Computed values

At the r2SCAN with spin–orbit coupling level, lead monoselenide (#8) shows a hole-band spin splitting of 32 meV, a conduction-band spin splitting Δ_c of 150 meV and a linear spin-splitting coefficient of the conduction band of 2.0 eV Å.
At the r2SCAN with spin–orbit coupling level, TlCuF2 (P21/m) shows a hole-band spin splitting of 0.00 meV, an α (VB spin splitting) of 0.00 eV Å, a conduction-band spin splitting Δ_c of 0.00 meV and a linear spin-splitting coefficient of the conduction band of 0.00 eV Å.
At the r2SCAN with spin–orbit coupling level, TlCrO4 (#62) shows a hole-band spin splitting of 0.00 meV, an α (VB spin splitting) of 0.00 eV Å, a conduction-band spin splitting Δ_c of 0.00 meV and a linear spin-splitting coefficient of the conduction band of 0.00 eV Å.
At the r2SCAN with spin–orbit coupling level, C13H14ClNO2S2 (#4) shows a hole-band spin splitting of 0.00 meV and a conduction-band spin splitting Δ_c of 0.00 meV.
At the r2SCAN with spin–orbit coupling level, nadorite (PbSbO2Cl) shows a hole-band spin splitting of 0.00 meV, an α (VB spin splitting) of 0.00 eV Å, a conduction-band spin splitting Δ_c of 0.00 meV and a linear spin-splitting coefficient of the conduction band of 0.00 eV Å.
At the r2SCAN with spin–orbit coupling level, Sr2InTaO6 (#12) shows a hole-band spin splitting of 0.00 meV, an α (VB spin splitting) of 0.00 eV Å, a conduction-band spin splitting Δ_c of 0.00 meV and a linear spin-splitting coefficient of the conduction band of 0.00 eV Å.
According to r2SCAN with spin–orbit coupling, C15H26O3S (P1) has a hole-band spin splitting of 0.00 meV and a conduction-band spin splitting Δ_c of 0.00 meV.
At the r2SCAN with spin–orbit coupling level, RbNaPb2As2 (#156) shows a hole-band spin splitting of 130 meV, a conduction-band spin splitting Δ_c of 240 meV and a linear spin-splitting coefficient of the conduction band of 2.0 eV Å.
According to r2SCAN with spin–orbit coupling, Cs2KScSb2 (#72) has a hole-band spin splitting of 0.00 meV, an α (VB spin splitting) of 0.00 eV Å, a conduction-band spin splitting Δ_c of 0.00 meV and a linear spin-splitting coefficient of the conduction band of 0.00 eV Å.
According to r2SCAN with spin–orbit coupling, CCl3F (Pbca) has a hole-band spin splitting of 0.00 meV, an α (VB spin splitting) of 0.00 eV Å, a conduction-band spin splitting Δ_c of 0.00 meV and a linear spin-splitting coefficient of the conduction band of 0.00 eV Å.
At the r2SCAN with spin–orbit coupling level, K3Na3PbCl8 (#166) shows a hole-band spin splitting of 0.00 meV, an α (VB spin splitting) of 0.00 eV Å, a conduction-band spin splitting Δ_c of 0.00 meV and a linear spin-splitting coefficient of the conduction band of 0.00 eV Å.
At the r2SCAN with spin–orbit coupling level, K2SrCeO4 (P2/m) shows a hole-band spin splitting of 0.00 meV, an α (VB spin splitting) of 0.00 eV Å, a conduction-band spin splitting Δ_c of 0.00 meV and a linear spin-splitting coefficient of the conduction band of 0.00 eV Å.
According to r2SCAN with spin–orbit coupling, C39H31NO4S (#1) has a hole-band spin splitting of 0.00 meV and a conduction-band spin splitting Δ_c of 0.00 meV.
According to r2SCAN with spin–orbit coupling, C4H12N10O8 (#2) has a hole-band spin splitting of 0.00 meV, an α (VB spin splitting) of 0.00 eV Å, a conduction-band spin splitting Δ_c of 0.00 meV and a linear spin-splitting coefficient of the conduction band of 0.00 eV Å.
According to r2SCAN with spin–orbit coupling, Bi4V2O11 (P21/c) has a hole-band spin splitting of 0.00 meV, an α (VB spin splitting) of 0.00 eV Å, a conduction-band spin splitting Δ_c of 0.00 meV and a linear spin-splitting coefficient of the conduction band of 0.00 eV Å.
According to r2SCAN with spin–orbit coupling, W3MoTe4Se4 (#187) has a hole-band spin splitting of 430 meV and a conduction-band spin splitting Δ_c of 18 meV.
According to r2SCAN with spin–orbit coupling, AgZnF3 (#148) has a hole-band spin splitting of 0.00 meV, an α (VB spin splitting) of 0.00 eV Å, a conduction-band spin splitting Δ_c of 0.00 meV and a linear spin-splitting coefficient of the conduction band of 0.00 eV Å.
At the r2SCAN with spin–orbit coupling level, Sc3Ga5O12 (Ia-3d) shows a hole-band spin splitting of 0.00 meV, an α (VB spin splitting) of 0.00 eV Å, a conduction-band spin splitting Δ_c of 0.00 meV and a linear spin-splitting coefficient of the conduction band of 0.00 eV Å.
According to r2SCAN with spin–orbit coupling, CdGaCl4 (#2) has a hole-band spin splitting of 0.00 meV, an α (VB spin splitting) of 0.00 eV Å, a conduction-band spin splitting Δ_c of 0.00 meV and a linear spin-splitting coefficient of the conduction band of 0.00 eV Å.
At the r2SCAN with spin–orbit coupling level, Ba6Cu3N5 (#105) shows a hole-band spin splitting of 0.00 meV and a conduction-band spin splitting Δ_c of 0.00 meV.
According to r2SCAN with spin–orbit coupling, TlLa2SbO7 (#74) has a hole-band spin splitting of 0.00 meV, an α (VB spin splitting) of 0.00 eV Å, a conduction-band spin splitting Δ_c of 0.00 meV and a linear spin-splitting coefficient of the conduction band of 0.00 eV Å.
According to r2SCAN with spin–orbit coupling, bismuth orthoborate (#13) has a hole-band spin splitting of 0.00 meV, an α (VB spin splitting) of 0.00 eV Å, a conduction-band spin splitting Δ_c of 0.00 meV and a linear spin-splitting coefficient of the conduction band of 0.00 eV Å.
According to r2SCAN with spin–orbit coupling, Ca3La2UP6 (C2/m) has a hole-band spin splitting of 0.00 meV, an α (VB spin splitting) of 0.00 eV Å, a conduction-band spin splitting Δ_c of 0.00 meV and a linear spin-splitting coefficient of the conduction band of 0.00 eV Å.
According to r2SCAN with spin–orbit coupling, NaLi2BO3 (P21/c) has a hole-band spin splitting of 0.00 meV, an α (VB spin splitting) of 0.00 eV Å, a conduction-band spin splitting Δ_c of 0.00 meV and a linear spin-splitting coefficient of the conduction band of 0.00 eV Å.
At the r2SCAN with spin–orbit coupling level, lanthanum oxide nitrate (#59) shows a hole-band spin splitting of 0.00 meV, an α (VB spin splitting) of 0.00 eV Å, a conduction-band spin splitting Δ_c of 0.00 meV and a linear spin-splitting coefficient of the conduction band of 0.00 eV Å.
At the r2SCAN with spin–orbit coupling level, LiNbO3-type PbZnO3 shows a hole-band spin splitting of 0.00 meV and a conduction-band spin splitting Δ_c of 0.00 meV.
According to r2SCAN with spin–orbit coupling, C16H36Ag2N8O8 (#2) has a hole-band spin splitting of 0.00 meV, an α (VB spin splitting) of 0.00 eV Å, a conduction-band spin splitting Δ_c of 0.00 meV and a linear spin-splitting coefficient of the conduction band of 0.00 eV Å.
According to r2SCAN with spin–orbit coupling, Cs5IF4 (#12) has a hole-band spin splitting of 0.00 meV, an α (VB spin splitting) of 0.00 eV Å, a conduction-band spin splitting Δ_c of 0.00 meV and a linear spin-splitting coefficient of the conduction band of 0.00 eV Å.
At the r2SCAN with spin–orbit coupling level, Li3CaVN3 (R-3) shows a hole-band spin splitting of 0.00 meV, an α (VB spin splitting) of 0.00 eV Å, a conduction-band spin splitting Δ_c of 0.00 meV and a linear spin-splitting coefficient of the conduction band of 0.00 eV Å.
According to r2SCAN with spin–orbit coupling, Al5As2PSe3 (Pmm2) has a hole-band spin splitting of 0.00 meV and a conduction-band spin splitting Δ_c of 0.00 meV.
According to r2SCAN with spin–orbit coupling, PbSeO3 (P21/c) has a hole-band spin splitting of 0.00 meV, an α (VB spin splitting) of 0.00 eV Å, a conduction-band spin splitting Δ_c of 0.00 meV and a linear spin-splitting coefficient of the conduction band of 0.00 eV Å.
According to r2SCAN with spin–orbit coupling, C30H22N2S6 (P-1) has a hole-band spin splitting of 0.00 meV, an α (VB spin splitting) of 0.00 eV Å, a conduction-band spin splitting Δ_c of 0.00 meV and a linear spin-splitting coefficient of the conduction band of 0.00 eV Å.